First-principles data

crystal	symmetry	theory	result
RbHfF5	Cmce	r²SCAN shifted to the HSE06 gap	static refractive index n(0) 1.51; optical dielectric constant 2.28; index of refraction at 589 nm 1.52; birefringence in the long-wavelength limit 0.025; birefringence value (Δn) at λ = 589 nm 0.026; reciprocal dispersive power 98
La4Cu2Sn5	C2/m	r²SCAN	enthalpy of formation -0.75 eV atom⁻¹